{"formula": "Al4 C6 Nb3", "sg": "R-3m, rhombohedral", "xc": "DFT (r2SCAN)", "energy of formation [eV/atom]": -0.43}
{"formula": "V5CoSi2", "sg": "P-4m2", "xc": "DFT-LDA", "remark": "doubtful: it includes the strain energy of another functional's geometry", "energy of formation [eV/atom]": -0.53}